DFT results

## reconstructed amorphous Si3N4 with NH2 and NH, plus 5.2 HF per nm², recoil ejection of NH3 from the surface, kick along the outward normal to the group NH3 as a whole, which has no covalent bonds to the surface and whose N lies 2.21 Å below the highest atom, 1.16 nm² cell at 0 K, one trajectory after a recoil of 0.5899 eV
r2SCAN molecular dynamics results
remark: may be off, as the trajectory didn't conserve energy well; a learned potential made the glass
restoring force on the NH3 group at t = 20.8 fs: 0.17 eV/Å
restoring force on the NH3 group at t = 41.8 fs: 0.21 eV/Å
restoring force on the NH3 group at t = 65.8 fs: 0.12 eV/Å
restoring force on the NH3 group at t = 91.3 fs: 0.08 eV/Å
restoring force on the NH3 group at t = 119.8 fs: 0.03 eV/Å
restoring force on the NH3 group at t = 149.8 fs: 0.05 eV/Å